Computed values

GGA-PBEsol gives P incorporated on the O sublattice (2-fold site) in BiSi₂NbO₈ (I4̄m2) (substituted fraction x = 1/24) a net spin moment of the cell of 0.999 μB and a largest spin moment on one atom of 0.272 μB.